Relaxed structures from a DFT study of these cases:
- C on N's site with added H near the interface of pseudomorphic Al0.25Ga0.75N on GaN(0001)
- C on N's site near the interface of pseudomorphic Al0.25Ga0.75N on GaN(0001)

They can include metastable forms and reference structures, such as a clean host or a free molecule. Learned potentials proposed many of the starting structures, and made any amorphous part.

A periodic cell (Al20CGa140HN159), relaxed in r2SCAN:
321
Lattice="12.7344 0 0 0 11.0283 0 0 0 25.7721" pbc="T T T"
N -0.001 1.84 0.714
N 3.183 1.838 0.668
N 6.366 1.84 0.715
N 9.549 1.838 0.671
N 1.589 4.594 0.714
N 4.776 4.594 0.714
N 7.956 4.594 0.716
N 11.143 4.594 0.716
N 3.182 7.354 0.716
N 6.366 7.352 0.671
N 9.55 7.354 0.715
N 12.733 7.352 0.67
N 1.592 10.108 0.714
N 4.773 10.108 0.715
N 7.96 10.108 0.716
N 11.139 10.108 0.716
Ga 1.596 0.922 1.334
Ga 4.769 0.922 1.335
Ga 7.963 0.922 1.336
Ga 11.136 0.922 1.335
Ga -0.001 3.676 1.346
Ga 3.182 3.67 1.334
Ga 6.365 3.676 1.347
Ga 9.55 3.67 1.337
Ga 1.585 6.435 1.335
Ga 4.779 6.435 1.335
Ga 7.953 6.436 1.337
Ga 11.146 6.436 1.337
Ga -0.001 9.184 1.335
Ga 3.182 9.19 1.347
Ga 6.366 9.184 1.336
Ga 9.55 9.189 1.349
N 1.592 0.919 3.292
N 4.772 0.919 3.293
N 7.96 0.919 3.293
N 11.139 0.918 3.292
N 3.182 3.673 3.292
N 6.366 3.675 3.3
N 9.549 3.673 3.293
N 12.732 3.675 3.299
N 1.588 6.433 3.292
N 4.776 6.433 3.292
N 7.956 6.433 3.293
N 11.143 6.433 3.293
N 3.182 9.189 3.3
N 6.366 9.186 3.294
N 9.55 9.188 3.301
N 12.732 9.186 3.292
Ga 3.182 1.837 3.929
Ga 6.366 1.836 3.926
Ga 9.55 1.837 3.929
Ga 12.732 1.836 3.925
Ga 1.591 4.595 3.925
Ga 4.773 4.595 3.925
Ga 7.959 4.594 3.926
Ga 11.14 4.595 3.927
Ga 3.182 7.349 3.925
Ga 6.366 7.35 3.93
Ga 9.55 7.35 3.928
Ga 12.733 7.351 3.93
Ga 1.589 10.108 3.924
Ga 4.775 10.108 3.925
Ga 7.958 10.108 3.925
Ga 11.142 10.108 3.926
N 3.182 1.836 5.885
N 6.367 1.836 5.884
N 9.55 1.837 5.884
N 12.731 1.836 5.88
N 1.59 4.594 5.881
N 4.774 4.594 5.882
N 7.959 4.594 5.883
N 11.14 4.594 5.883
N 3.182 7.348 5.881
N 6.367 7.348 5.885
N 9.55 7.349 5.885
N 12.732 7.35 5.885
N 1.589 10.106 5.88
N 4.775 10.106 5.884
N 7.959 10.106 5.882
N 11.141 10.107 5.882
Ga 1.587 0.915 6.511
Ga 4.774 0.916 6.513
Ga 7.96 0.915 6.513
Ga 11.141 0.916 6.516
Ga 3.181 3.677 6.513
Ga 6.367 3.676 6.513
Ga 9.55 3.675 6.518
Ga 12.732 3.675 6.515
Ga 1.59 6.431 6.516
Ga 4.773 6.431 6.517
Ga 7.959 6.43 6.519
Ga 11.141 6.43 6.519
Ga 3.179 9.185 6.51
Ga 6.369 9.186 6.512
Ga 9.55 9.187 6.518
Ga 12.731 9.187 6.516
N 1.584 0.914 8.465
N 4.775 0.914 8.473
N 7.963 0.913 8.468
N 11.14 0.915 8.47
N 3.181 3.679 8.468
N 6.368 3.677 8.471
N 9.55 3.674 8.474
N 12.731 3.675 8.471
N 1.589 6.432 8.472
N 4.774 6.431 8.474
N 7.959 6.429 8.476
N 11.141 6.429 8.475
N 3.178 9.182 8.467
N 6.371 9.183 8.468
N 9.55 9.186 8.476
N 12.73 9.186 8.471
Ga 3.172 1.839 9.085
Ga 6.376 1.838 9.088
Ga 9.552 1.836 9.107
Ga 12.729 1.836 9.104
Ga 1.587 4.595 9.105
Ga 4.774 4.593 9.107
Ga 7.961 4.593 9.111
Ga 11.14 4.593 9.112
Ga 3.18 7.345 9.11
Ga 6.367 7.346 9.108
Ga 9.551 7.348 9.112
Ga 12.732 7.35 9.109
Ga 1.586 10.104 9.102
Ga 4.775 10.092 9.08
Ga 7.96 10.106 9.106
Ga 11.143 10.107 9.11
N 3.175 1.833 11.038
N 6.375 1.832 11.047
N 4.777 10.079 11.042
N 9.551 1.836 11.06
N 12.727 1.837 11.056
N 1.586 4.597 11.059
N 4.776 4.591 11.064
N 7.961 4.592 11.07
N 11.138 4.594 11.069
N 3.182 7.345 11.069
N 6.367 7.346 11.064
N 9.55 7.346 11.068
N 12.732 7.349 11.061
N 1.587 10.103 11.056
N 7.957 10.107 11.065
N 11.144 10.108 11.066
Ga 4.773 0.886 11.566
Ga 1.578 0.913 11.687
Ga 7.966 0.915 11.697
Ga 11.141 0.917 11.706
Ga 3.174 3.678 11.688
Ga 6.37 3.672 11.692
Ga 9.553 3.671 11.711
Ga 12.732 3.673 11.7
Ga 1.586 6.432 11.708
Ga 4.775 6.429 11.71
Ga 7.959 6.43 11.707
Ga 11.144 6.43 11.71
Ga 3.174 9.185 11.687
Ga 6.373 9.181 11.696
Ga 9.553 9.185 11.696
Ga 12.731 9.184 11.708
H 4.767 2.07 13.385
N 1.572 0.92 13.63
N 4.75 1.051 13.566
N 3.179 3.641 13.637
N 0.001 3.677 13.646
N 3.188 9.223 13.639
N 9.551 9.183 13.643
N 8.024 0.922 13.66
N 11.11 0.93 13.662
N 9.548 3.639 13.671
N 6.362 3.657 13.65
N 11.172 6.448 13.668
N 1.563 6.462 13.665
N 4.805 6.455 13.668
N 7.924 6.455 13.666
N 12.73 9.149 13.665
N 6.362 9.177 13.662
Al 9.575 1.838 14.282
Ga 12.715 1.838 14.303
Al 3.041 1.855 14.322
Ga 1.589 4.605 14.301
Ga 4.763 4.598 14.313
Ga 7.961 4.603 14.294
Ga 11.145 4.595 14.295
Ga 9.555 7.348 14.293
Ga 3.181 7.358 14.294
Al 6.367 7.352 14.279
Al 12.73 7.352 14.28
Ga 4.776 10.047 14.332
Ga 1.572 10.115 14.306
Ga 7.976 10.1 14.3
Ga 11.143 10.105 14.293
Ga 6.516 1.855 14.372
C 3.173 1.84 16.207
N 9.55 1.837 16.17
N 1.548 4.61 16.247
N 7.928 4.578 16.245
N 11.169 4.577 16.247
N 3.184 7.404 16.244
N 6.375 7.362 16.167
N 9.55 7.386 16.245
N 12.722 7.354 16.169
N 1.599 10.073 16.25
N 4.763 10.088 16.242
N 7.997 10.091 16.248
N 11.104 10.091 16.246
N 6.407 1.871 16.275
N 12.704 1.873 16.25
N 4.816 4.607 16.253
Al 0.004 3.676 16.849
Ga 1.605 0.933 16.872
Ga 4.744 0.949 16.863
Ga 7.987 0.916 16.882
Ga 11.134 0.923 16.861
Ga 3.177 3.656 16.863
Al 6.361 3.687 16.861
Ga 9.551 3.667 16.855
Ga 1.58 6.449 16.855
Ga 7.952 6.437 16.855
Ga 11.148 6.433 16.855
Ga 4.782 6.45 16.857
Al 3.173 9.206 16.853
Ga 6.379 9.184 16.863
Al 9.554 9.186 16.853
Ga 12.725 9.18 16.858
N -0.001 3.678 18.743
N 6.365 3.679 18.748
N 3.184 9.199 18.741
N 9.549 9.189 18.742
N 1.602 0.929 18.846
N 4.761 0.932 18.837
N 7.998 0.937 18.826
N 11.103 0.938 18.816
N 9.549 3.638 18.811
N 3.182 3.665 18.84
N 1.556 6.463 18.811
N 4.81 6.463 18.812
N 7.925 6.453 18.809
N 11.173 6.452 18.81
N 6.37 9.153 18.813
N 12.727 9.151 18.814
Al 3.181 1.842 19.394
Ga 6.368 1.845 19.426
Al 9.553 1.84 19.424
Ga 12.73 1.846 19.424
Ga 1.586 4.6 19.42
Ga 4.776 4.601 19.422
Ga 7.952 4.592 19.418
Ga 11.149 4.591 19.415
Ga 3.182 7.366 19.415
Al 6.367 7.355 19.418
Ga 9.55 7.358 19.417
Al 12.731 7.354 19.417
Ga 1.591 10.107 19.424
Ga 4.772 10.111 19.424
Ga 7.966 10.105 19.425
Ga 11.135 10.108 19.42
N 3.183 1.84 21.298
N 9.55 1.841 21.31
N 6.368 7.354 21.305
N 12.731 7.353 21.305
N 6.371 1.88 21.383
N 12.728 1.88 21.383
N 1.553 4.581 21.38
N 4.812 4.582 21.381
N 7.926 4.579 21.375
N 11.173 4.578 21.374
N 3.183 7.392 21.374
N 9.55 7.392 21.374
N 1.623 10.086 21.382
N 4.742 10.087 21.381
N 7.991 10.091 21.379
N 11.107 10.091 21.377
Ga 1.599 0.925 21.969
Ga 4.766 0.926 21.971
Ga 7.965 0.925 21.981
Ga 11.135 0.924 21.981
Ga 3.182 3.669 21.968
Al 6.367 3.679 21.981
Ga 9.55 3.671 21.979
Al 12.732 3.679 21.981
Ga 1.584 6.439 21.977
Ga 4.781 6.44 21.978
Ga 7.952 6.438 21.978
Ga 11.148 6.438 21.977
Al 3.182 9.19 21.981
Ga 6.366 9.184 21.981
Al 9.55 9.191 21.98
Ga 12.732 9.183 21.979
N 1.625 0.94 23.931
N 4.739 0.94 23.932
N 7.993 0.939 23.937
N 11.106 0.939 23.937
N 3.182 3.637 23.931
N 9.549 3.637 23.936
N 6.367 3.678 23.874
N 12.732 3.678 23.873
N 1.556 6.455 23.935
N 4.809 6.456 23.935
N 7.923 6.454 23.934
N 11.176 6.454 23.934
N 3.183 9.19 23.874
N 6.367 9.15 23.937
N 9.549 9.19 23.872
N 12.732 9.15 23.936
Ga 0 1.843 24.532
Al 3.182 1.839 24.539
Ga 6.365 1.843 24.532
Al 9.55 1.839 24.544
Ga 1.588 4.594 24.531
Ga 4.777 4.594 24.531
Ga 7.954 4.594 24.535
Ga 11.145 4.594 24.535
Ga 3.182 7.357 24.535
Al 6.366 7.353 24.544
Ga 9.55 7.356 24.534
Al 12.733 7.353 24.543
Ga 1.594 10.109 24.532
Ga 4.771 10.109 24.533
Ga 7.962 10.107 24.535
Ga 11.137 10.107 24.535

A periodic cell (Al20CGa140HN159), relaxed in r2SCAN:
321
Lattice="12.7344 0 0 0 11.0283 0 0 0 25.7721" pbc="T T T"
N -0.001 1.84 0.715
N 3.182 1.838 0.668
N 6.366 1.84 0.714
N 9.55 1.838 0.671
N 1.589 4.594 0.714
N 4.776 4.594 0.714
N 7.956 4.594 0.716
N 11.143 4.594 0.716
N 3.182 7.354 0.716
N 6.366 7.352 0.67
N 9.55 7.354 0.715
N 12.733 7.352 0.671
N 1.592 10.108 0.715
N 4.773 10.108 0.714
N 7.96 10.108 0.716
N 11.139 10.108 0.716
Ga 1.596 0.922 1.335
Ga 4.769 0.922 1.334
Ga 7.962 0.922 1.335
Ga 11.136 0.922 1.336
Ga -0.001 3.676 1.347
Ga 3.182 3.67 1.334
Ga 6.365 3.676 1.346
Ga 9.549 3.67 1.337
Ga 1.585 6.435 1.335
Ga 4.779 6.435 1.335
Ga 7.953 6.436 1.337
Ga 11.146 6.436 1.337
Ga -0.001 9.184 1.336
Ga 3.182 9.19 1.347
Ga 6.366 9.184 1.335
Ga 9.549 9.189 1.349
N 1.592 0.919 3.293
N 4.772 0.919 3.292
N 7.96 0.918 3.292
N 11.139 0.919 3.293
N 3.182 3.673 3.292
N 6.366 3.675 3.299
N 9.549 3.673 3.293
N 12.733 3.675 3.3
N 1.588 6.433 3.292
N 4.776 6.433 3.292
N 7.956 6.433 3.293
N 11.143 6.433 3.293
N 3.182 9.189 3.3
N 6.366 9.186 3.292
N 9.549 9.188 3.301
N 12.733 9.186 3.294
Ga 3.183 1.837 3.929
Ga 6.367 1.836 3.925
Ga 9.549 1.837 3.929
Ga 12.733 1.836 3.926
Ga 1.591 4.595 3.925
Ga 4.774 4.595 3.925
Ga 7.959 4.595 3.927
Ga 11.14 4.595 3.927
Ga 3.183 7.349 3.925
Ga 9.549 7.35 3.928
Ga 12.733 7.35 3.93
Ga 6.366 7.351 3.93
Ga 1.59 10.108 3.926
Ga 4.776 10.108 3.924
Ga 7.957 10.108 3.926
Ga 11.141 10.108 3.925
N 3.183 1.836 5.885
N 6.368 1.836 5.88
N 9.549 1.837 5.884
N 12.732 1.836 5.884
N 1.591 4.594 5.882
N 4.775 4.594 5.881
N 7.959 4.594 5.883
N 11.14 4.594 5.883
N 3.183 7.348 5.881
N 6.367 7.35 5.885
N 9.55 7.349 5.885
N 12.732 7.348 5.885
N 1.59 10.106 5.884
N 4.776 10.106 5.88
N 7.958 10.107 5.882
N 11.14 10.106 5.882
Ga 1.59 0.916 6.513
Ga 4.778 0.915 6.511
Ga 7.958 0.916 6.516
Ga 11.139 0.915 6.513
Ga 3.183 3.677 6.513
Ga 6.367 3.675 6.515
Ga 9.549 3.675 6.518
Ga 12.732 3.676 6.513
Ga 1.591 6.431 6.517
Ga 4.775 6.431 6.516
Ga 7.958 6.43 6.519
Ga 11.14 6.43 6.519
Ga 3.185 9.185 6.51
Ga 6.368 9.187 6.516
Ga 9.548 9.187 6.518
Ga 12.73 9.186 6.512
N 1.589 0.914 8.473
N 4.78 0.914 8.465
N 7.959 0.915 8.47
N 11.136 0.913 8.468
N 3.183 3.679 8.468
N 6.368 3.675 8.471
N 9.549 3.674 8.474
N 12.731 3.677 8.471
N 1.591 6.431 8.474
N 4.775 6.432 8.472
N 7.958 6.429 8.475
N 11.14 6.429 8.476
N 3.187 9.182 8.467
N 6.368 9.186 8.471
N 9.548 9.186 8.476
N 12.727 9.183 8.468
Ga 3.193 1.839 9.085
Ga 6.37 1.836 9.104
Ga 9.547 1.836 9.107
Ga 12.723 1.838 9.088
Ga 1.59 4.593 9.107
Ga 4.778 4.595 9.105
Ga 7.959 4.593 9.112
Ga 11.138 4.593 9.111
Ga 3.184 7.345 9.11
Ga 6.367 7.35 9.109
Ga 9.548 7.348 9.112
Ga 12.732 7.346 9.108
Ga 1.59 10.092 9.08
Ga 4.779 10.104 9.102
Ga 7.956 10.107 9.11
Ga 11.139 10.106 9.106
N 3.191 1.833 11.038
N 12.724 1.832 11.047
N 1.588 10.079 11.042
N 6.372 1.837 11.056
N 9.549 1.836 11.06
N 1.589 4.591 11.064
N 4.778 4.597 11.059
N 7.961 4.594 11.069
N 11.138 4.592 11.07
N 3.183 7.345 11.069
N 6.367 7.349 11.061
N 9.549 7.346 11.068
N 12.732 7.346 11.064
N 4.778 10.103 11.056
N 7.955 10.108 11.066
N 11.142 10.107 11.065
Ga 1.591 0.886 11.566
Ga 4.787 0.913 11.687
Ga 7.958 0.917 11.706
Ga 11.133 0.915 11.697
Ga 3.191 3.678 11.688
Ga 6.367 3.673 11.7
Ga 9.546 3.671 11.711
Ga 12.729 3.672 11.692
Ga 1.59 6.429 11.71
Ga 4.779 6.432 11.708
Ga 7.955 6.43 11.71
Ga 11.14 6.431 11.707
Ga 3.191 9.185 11.687
Ga 6.368 9.184 11.708
Ga 9.545 9.185 11.697
Ga 12.726 9.181 11.696
H 1.597 2.07 13.385
N 4.792 0.92 13.63
N 1.616 1.051 13.566
N 3.185 3.641 13.637
N 6.363 3.677 13.646
N 3.176 9.224 13.639
N 9.547 9.183 13.643
N 7.989 0.93 13.662
N 11.075 0.921 13.66
N 9.551 3.639 13.671
N 0.002 3.658 13.65
N 7.926 6.448 13.668
N 1.559 6.455 13.668
N 4.801 6.462 13.665
N 11.175 6.455 13.666
N 6.368 9.149 13.665
N 0.002 9.177 13.662
Ga 6.384 1.838 14.303
Al 9.524 1.838 14.282
Al 3.324 1.855 14.322
Ga 1.601 4.598 14.313
Ga 4.775 4.605 14.301
Ga 7.954 4.595 14.295
Ga 11.138 4.604 14.294
Ga 9.544 7.348 14.293
Ga 3.184 7.358 14.294
Al 6.369 7.352 14.28
Al 12.732 7.352 14.279
Ga 1.589 10.048 14.332
Ga 4.793 10.115 14.306
Ga 7.956 10.106 14.293
Ga 11.123 10.1 14.3
Ga 12.583 1.855 14.373
C 3.192 1.84 16.207
N 9.549 1.837 16.17
N 4.816 4.61 16.247
N 7.93 4.576 16.247
N 11.171 4.579 16.245
N 3.181 7.404 16.243
N 6.377 7.354 16.169
N 9.55 7.386 16.245
N 12.725 7.362 16.167
N 1.601 10.088 16.242
N 4.765 10.072 16.25
N 7.995 10.091 16.246
N 11.102 10.091 16.248
N 6.396 1.873 16.25
N 12.692 1.871 16.275
N 1.548 4.607 16.253
Al 6.36 3.676 16.849
Ga 1.621 0.949 16.863
Ga 4.76 0.932 16.872
Ga 7.965 0.923 16.861
Ga 11.112 0.916 16.882
Al 0.004 3.687 16.861
Ga 3.187 3.656 16.863
Ga 9.548 3.667 16.855
Ga 4.784 6.449 16.855
Ga 7.951 6.433 16.855
Ga 11.147 6.437 16.855
Ga 1.582 6.45 16.857
Al 3.191 9.206 16.853
Ga 6.373 9.18 16.858
Al 9.545 9.186 16.853
Ga 12.72 9.184 16.863
N 6.365 3.678 18.743
N 12.733 3.679 18.748
N 3.18 9.199 18.741
N 9.549 9.189 18.742
N 1.603 0.932 18.837
N 4.763 0.928 18.846
N 7.996 0.938 18.816
N 11.101 0.937 18.826
N 9.55 3.638 18.811
N 3.182 3.665 18.84
N 1.555 6.463 18.812
N 4.808 6.463 18.811
N 7.926 6.452 18.81
N 11.174 6.453 18.809
N 6.372 9.15 18.814
N 12.729 9.153 18.813
Al 3.184 1.842 19.394
Ga 6.369 1.846 19.424
Al 9.546 1.84 19.424
Ga 12.731 1.845 19.426
Ga 1.588 4.601 19.422
Ga 4.779 4.6 19.42
Ga 7.949 4.591 19.415
Ga 11.147 4.593 19.418
Ga 3.182 7.366 19.415
Al 6.368 7.354 19.416
Ga 9.549 7.358 19.417
Al 12.732 7.355 19.418
Ga 1.593 10.111 19.424
Ga 4.774 10.107 19.424
Ga 7.963 10.108 19.42
Ga 11.133 10.105 19.425
N 3.182 1.84 21.298
N 9.549 1.841 21.31
N 6.368 7.353 21.305
N 12.731 7.354 21.305
N 6.371 1.88 21.383
N 12.728 1.88 21.383
N 1.553 4.582 21.381
N 4.812 4.581 21.38
N 7.926 4.578 21.374
N 11.172 4.579 21.375
N 3.182 7.392 21.374
N 9.55 7.392 21.374
N 1.622 10.088 21.381
N 4.742 10.086 21.382
N 7.992 10.092 21.377
N 11.107 10.091 21.379
Ga 1.599 0.926 21.971
Ga 4.766 0.925 21.969
Ga 7.964 0.924 21.981
Ga 11.134 0.925 21.981
Ga 3.183 3.669 21.968
Al 6.367 3.679 21.981
Ga 9.549 3.671 21.979
Al 12.731 3.679 21.981
Ga 1.584 6.44 21.978
Ga 4.781 6.439 21.977
Ga 7.951 6.437 21.977
Ga 11.147 6.438 21.978
Al 3.182 9.19 21.981
Ga 6.366 9.183 21.979
Al 9.549 9.191 21.98
Ga 12.733 9.184 21.981
N 1.625 0.94 23.932
N 4.739 0.94 23.931
N 7.993 0.939 23.937
N 11.105 0.939 23.937
N 3.182 3.637 23.931
N 9.549 3.637 23.936
N 6.367 3.678 23.873
N 12.731 3.678 23.874
N 1.555 6.455 23.935
N 4.809 6.456 23.935
N 7.923 6.454 23.934
N 11.176 6.454 23.934
N 3.182 9.19 23.874
N 6.367 9.15 23.936
N 9.549 9.19 23.872
N 12.732 9.15 23.937
Ga -0.001 1.843 24.532
Al 3.183 1.839 24.539
Ga 6.365 1.843 24.532
Al 9.549 1.839 24.544
Ga 1.588 4.593 24.531
Ga 4.777 4.594 24.531
Ga 7.954 4.594 24.535
Ga 11.145 4.594 24.535
Ga 3.182 7.357 24.535
Al 6.366 7.353 24.543
Ga 9.549 7.356 24.534
Al 12.733 7.353 24.544
Ga 1.594 10.109 24.533
Ga 4.771 10.109 24.532
Ga 7.961 10.107 24.535
Ga 11.137 10.107 24.535

A periodic cell (Al20CGa140HN159), relaxed in r2SCAN:
321
Lattice="12.7344 0 0 0 11.0283 0 0 0 25.7721" pbc="T T T"
N 3.182 1.837 0.673
N 6.366 1.839 0.719
N 9.549 1.838 0.672
N 12.732 1.84 0.719
N 1.589 4.594 0.719
N 4.777 4.593 0.719
N 7.957 4.594 0.718
N 11.143 4.594 0.718
N 3.183 7.352 0.722
N 6.367 7.351 0.676
N 9.55 7.354 0.718
N 12.733 7.352 0.674
N 1.591 10.107 0.721
N 4.773 10.108 0.72
N 7.96 10.109 0.72
N 11.139 10.108 0.719
Ga 1.595 0.922 1.343
Ga 4.769 0.922 1.343
Ga 7.963 0.922 1.344
Ga 11.136 0.922 1.343
Ga 3.183 3.67 1.342
Ga 9.55 3.67 1.343
Ga 1.585 6.435 1.344
Ga 4.78 6.435 1.345
Ga 7.954 6.435 1.344
Ga 11.147 6.436 1.343
Ga 6.367 9.184 1.343
Ga 12.733 9.184 1.344
Ga 6.367 3.676 1.355
Ga 12.733 3.676 1.354
Ga 3.182 9.19 1.355
Ga 9.55 9.19 1.355
N 1.595 0.921 3.297
N 4.775 0.921 3.297
N 7.962 0.921 3.298
N 11.142 0.921 3.297
N 0.001 3.677 3.304
N 3.185 3.675 3.297
N 6.369 3.677 3.305
N 9.552 3.675 3.297
N 1.591 6.435 3.298
N 4.779 6.435 3.298
N 7.959 6.435 3.297
N 11.146 6.435 3.297
N 0.001 9.189 3.298
N 3.185 9.191 3.305
N 6.369 9.189 3.297
N 9.552 9.191 3.305
Ga 0.002 1.838 3.933
Ga 3.185 1.839 3.937
Ga 6.369 1.838 3.934
Ga 9.553 1.839 3.937
Ga 1.594 4.597 3.934
Ga 4.776 4.596 3.934
Ga 7.962 4.597 3.934
Ga 11.144 4.597 3.933
Ga 0.002 7.353 3.938
Ga 3.185 7.352 3.934
Ga 6.369 7.353 3.937
Ga 9.553 7.352 3.934
Ga 1.592 10.111 3.934
Ga 4.778 10.111 3.934
Ga 7.96 10.111 3.934
Ga 11.145 10.111 3.934
N 0.005 1.84 5.887
N 3.188 1.84 5.889
N 6.372 1.84 5.888
N 9.556 1.841 5.889
N 1.596 4.598 5.887
N 4.779 4.598 5.887
N 7.964 4.599 5.887
N 11.147 4.598 5.886
N 0.004 7.354 5.89
N 3.187 7.354 5.887
N 6.372 7.355 5.888
N 9.556 7.354 5.888
N 1.595 10.111 5.887
N 4.78 10.112 5.887
N 7.963 10.112 5.888
N 11.147 10.111 5.887
Ga 1.596 0.921 6.524
Ga 4.78 0.921 6.523
Ga 7.964 0.921 6.523
Ga 11.148 0.921 6.523
Ga 0.004 3.679 6.523
Ga 3.187 3.679 6.522
Ga 6.372 3.679 6.522
Ga 9.557 3.68 6.522
Ga 1.596 6.436 6.525
Ga 4.779 6.437 6.523
Ga 7.964 6.437 6.523
Ga 11.147 6.435 6.525
Ga 0.004 9.192 6.524
Ga 3.187 9.192 6.523
Ga 6.371 9.193 6.523
Ga 9.556 9.193 6.524
N 1.598 0.921 8.476
N 4.784 0.922 8.476
N 7.968 0.922 8.476
N 11.151 0.921 8.474
N 0.006 3.68 8.477
N 3.189 3.68 8.474
N 6.375 3.682 8.477
N 9.56 3.681 8.474
N 1.598 6.437 8.477
N 4.781 6.44 8.475
N 7.966 6.44 8.476
N 11.149 6.436 8.478
N 0.005 9.193 8.477
N 3.189 9.193 8.477
N 6.373 9.193 8.475
N 9.559 9.194 8.479
Ga 0.007 1.841 9.112
Ga 3.191 1.842 9.109
Ga 6.376 1.842 9.108
Ga 9.562 1.843 9.106
Ga 1.599 4.6 9.113
Ga 4.779 4.603 9.106
Ga 7.971 4.603 9.108
Ga 11.15 4.599 9.116
Ga 0.007 7.356 9.115
Ga 3.189 7.355 9.117
Ga 6.373 7.356 9.112
Ga 9.559 7.355 9.115
Ga 1.597 10.111 9.113
Ga 4.782 10.111 9.111
Ga 7.965 10.111 9.11
Ga 11.151 10.114 9.115
N 0.009 1.842 11.064
N 3.195 1.841 11.06
N 6.384 1.846 11.063
N 9.568 1.846 11.057
N 1.601 4.601 11.065
N 4.78 4.608 11.056
N 7.979 4.609 11.061
N 11.152 4.601 11.071
N 0.008 7.356 11.067
N 3.19 7.354 11.073
N 6.375 7.358 11.065
N 9.562 7.356 11.07
N 1.597 10.109 11.065
N 4.784 10.11 11.065
N 7.964 10.11 11.065
N 11.154 10.116 11.07
Ga 1.599 0.92 11.699
Ga 4.788 0.92 11.69
Ga 7.983 0.921 11.684
Ga 11.155 0.925 11.708
Ga 0.012 3.679 11.7
Ga 3.193 3.682 11.7
Ga 6.377 3.699 11.67
Ga 9.563 3.68 11.706
Ga 1.597 6.435 11.712
Ga 4.784 6.44 11.71
Ga 7.968 6.444 11.706
Ga 11.153 6.438 11.711
Ga 0.008 9.191 11.712
Ga 3.188 9.195 11.701
Ga 6.373 9.193 11.71
Ga 9.561 9.196 11.697
N 1.627 0.931 13.644
N 4.788 0.939 13.646
N 8.025 0.935 13.641
N 0.014 3.678 13.648
N 3.199 3.65 13.648
N 6.385 3.715 13.612
N 9.557 9.198 13.646
N 11.125 0.941 13.667
N 9.562 3.647 13.668
N 1.566 6.45 13.671
N 4.815 6.46 13.669
N 7.939 6.468 13.665
N 11.18 6.454 13.671
N 0.004 9.155 13.672
N 3.189 9.196 13.652
N 6.372 9.162 13.674
Ga 6.418 1.87 14.168
Ga 0.019 1.838 14.286
Al 3.204 1.833 14.253
Al 9.57 1.844 14.268
Ga 1.611 4.589 14.297
Ga 4.781 4.6 14.287
Ga 7.978 4.616 14.276
Ga 11.159 4.597 14.288
Al 0.007 7.353 14.277
Ga 3.187 7.351 14.282
Al 6.374 7.359 14.276
Ga 9.562 7.362 14.285
Ga 1.595 10.117 14.296
Ga 4.78 10.12 14.286
Ga 7.965 10.114 14.279
Ga 11.151 10.115 14.286
N 6.547 2.036 16.131
C 3.194 1.832 16.189
N 9.545 1.844 16.166
N 12.704 1.873 16.243
N 4.832 4.605 16.246
N 7.978 4.632 16.236
N 11.184 4.58 16.246
N 3.171 7.35 16.241
N 12.729 7.348 16.172
N 6.379 7.355 16.172
N 9.564 7.409 16.243
N 7.978 10.1 16.244
N 11.104 10.098 16.245
H 5.547 1.862 16.265
N 1.565 4.58 16.253
N 4.727 9.991 16.255
N 1.601 10.064 16.256
Al 0.011 3.673 16.847
Ga 9.567 3.677 16.847
Al 6.421 3.798 16.849
Al 3.134 9.116 16.849
Al 9.551 9.201 16.846
Ga 1.569 0.933 16.852
Ga 7.988 0.915 16.855
Ga 11.129 0.926 16.851
Ga 3.202 3.648 16.871
Ga 1.571 6.416 16.853
Ga 4.785 6.444 16.853
Ga 11.15 6.437 16.851
Ga 7.976 6.469 16.853
Ga 6.375 9.166 16.868
Ga 12.718 9.175 16.854
Ga 4.371 0.641 17.045
N 6.367 3.679 18.732
N 12.732 3.672 18.743
N 3.174 9.181 18.746
N 9.542 9.193 18.739
N 1.598 0.927 18.84
N 7.978 0.939 18.802
N 11.094 0.937 18.81
N 9.549 3.636 18.806
N 3.185 3.653 18.849
N 1.55 6.451 18.814
N 4.808 6.456 18.814
N 7.927 6.452 18.812
N 11.17 6.45 18.81
N 6.367 9.143 18.823
N 12.721 9.147 18.814
N 4.726 0.889 18.893
Al 3.151 1.849 19.44
Ga 6.359 1.845 19.409
Al 9.543 1.839 19.413
Ga 12.719 1.842 19.425
Ga 1.581 4.592 19.424
Ga 4.777 4.597 19.425
Ga 7.959 4.592 19.42
Ga 11.148 4.59 19.415
Ga 3.174 7.345 19.424
Al 6.369 7.343 19.423
Al 12.727 7.35 19.417
Ga 9.551 7.361 19.418
Ga 1.582 10.101 19.426
Ga 7.96 10.104 19.422
Ga 11.13 10.106 19.417
Ga 4.768 10.05 19.477
N 3.172 1.837 21.324
N 9.541 1.836 21.302
N 6.366 7.348 21.311
N 12.728 7.35 21.307
N 6.358 1.875 21.367
N 12.722 1.875 21.383
N 1.55 4.575 21.384
N 4.809 4.576 21.383
N 7.923 4.573 21.374
N 11.17 4.574 21.374
N 3.178 7.384 21.381
N 9.547 7.39 21.375
N 1.619 10.082 21.385
N 4.737 10.072 21.411
N 7.986 10.09 21.377
N 11.103 10.089 21.375
Ga 1.586 0.918 21.985
Ga 4.761 0.92 21.982
Ga 7.957 0.923 21.98
Ga 11.127 0.921 21.981
Ga 3.178 3.671 21.983
Al 6.364 3.674 21.982
Ga 9.548 3.666 21.979
Al 12.727 3.675 21.985
Ga 1.577 6.433 21.984
Ga 4.779 6.435 21.986
Ga 7.951 6.434 21.982
Ga 11.144 6.435 21.98
Al 3.171 9.179 21.998
Ga 6.37 9.173 21.996
Al 9.547 9.19 21.982
Ga 12.726 9.179 21.983
N 1.621 0.936 23.94
N 4.738 0.937 23.937
N 7.989 0.938 23.935
N 11.101 0.937 23.937
N 3.18 3.636 23.939
N 9.548 3.634 23.934
N 6.365 3.673 23.873
N 12.729 3.675 23.876
N 1.553 6.452 23.939
N 4.808 6.452 23.941
N 7.922 6.45 23.937
N 11.174 6.452 23.936
N 6.367 9.147 23.946
N 12.728 9.148 23.938
N 3.177 9.186 23.885
N 9.546 9.189 23.873
Al 3.179 1.837 24.547
Ga 6.363 1.841 24.541
Al 9.547 1.837 24.548
Ga 12.729 1.841 24.54
Ga 1.584 4.591 24.54
Ga 4.777 4.591 24.54
Ga 7.953 4.59 24.539
Ga 11.143 4.592 24.54
Ga 3.18 7.352 24.545
Ga 9.548 7.355 24.539
Al 12.73 7.351 24.549
Ga 1.589 10.105 24.543
Ga 4.768 10.105 24.541
Ga 7.962 10.107 24.542
Ga 11.134 10.106 24.54
Al 6.366 7.349 24.553
